{"formula": "ThTa4C5", "sg": "P63/mmc", "case": "no spin", "xc": "DFT-r2SCAN", "enthalpy of formation [eV atom⁻¹]": -0.61}